First-principles data

VRuGa (P63/mmc), on the lattice of VNiGa
functional: GGA-PBEsol
DOS near E$_F$ (about ±0.2 eV): 0.612 states/eV per atom
Voigt–Reuss–Hill shear modulus: 75.32 GPa
E$_{Hill}$: 209.2 GPa
c$_{11}$: 535.7 GPa
c$_{12}$: 333.1 GPa
c$_{13}$: 153.9 GPa

rhombohedral TiInBr$_6$ (#148)
functional: LDA
DOS near E$_F$ (about ±0.2 eV): 0.332 states/eV per atom

tetragonal LiKSO$_4$ (#82)
functional: PBEsol+D3(BJ)
formation enthalpy: -2.0 eV/atom

triclinic ordered CdSi$_{0.5}$Ge$_{0.5}$P$_{1.5}$As$_{0.5}$ (#1)
functional: TPSSh
calculated minimum direct band gap: 1.792 eV

Ga5N2As3 (R3m)
functional: r²SCAN
mass density: 5.555 g/cm3
average nearest-neighbor distance: 2.171 Å
lattice constant a: 3.698 Å
unit-cell parameter c: 45.54 Å
average nearest-neighbor distance at the 4-coordinate As site: 2.373 Å

orthorhombic W$_2$Mo$_2$CrC$_5$ (#38), under biaxial strain of -4.5% in the (001) plane, other dimensions fixed
functional: r²SCAN
remark: doubtful
ΔE vs. the undeformed cell: 136.6 meV per atom

trigonal Bi$_2$CN$_2$O$_2$ (#164)
functional: r2SCAN0
calculated E$_g$: 3.8 eV

tetragonal CuHfN$_2$ (#141)
functional: PET-MAD-S 1.6 (machine-learned potential)
formation enthalpy: -0.9 eV/atom